Calculated properties

* 4H-SiC [P63mc], P on C's site next to a vacancy of C, 4H polytype, charge 0, spin 1/2, on the hexagonal site of C and the quasi-cubic site of C, about Cs symmetry, nucleus: C with 4 Si at 1.88 to 1.92 Å, 1.92 Å from the atom with the most spin, mean of 2 alike: r²SCAN on HSE06 geometries (remark: this charge is never the stable one; in a test radical the isotropic part was over 25% off the all-electron value) ¹³C Fermi contact term a 41.7 MHz, b(¹³C) (where A∥ = a + 2b) 7.53 MHz